DFT results

r2SCAN shifted to the HSE06 gap predicts that PdCuY2O6 (P2_1/c) has a n(0) of 2.67, a high-frequency dielectric constant ε∞ of 7.13, a n at 589 nm of 3.21, a double refraction at long wavelengths of 0.341, a double refraction for 589 nm light of 0.842 and an E_onset (direct absorption, α = 1/μm) of 2.23 eV.
r2SCAN shifted to the HSE06 gap with spin–orbit coupling gives CsCl-type TlBr (Pm-3m) a n(0) of 2.45, a high-frequency dielectric constant ε∞ of 6.01, a n at 589 nm of 2.69, an E_onset (direct absorption, α = 1/μm) of 2.27 eV, a calculated excess of the optical onset over the energy gap of 0.57 eV and an E_onset (direct absorption, α = 10/μm) of 3.28 eV. Measurements on it find a refractive index of 2.371 and an electronic permittivity of 5.4 (square of refractive index).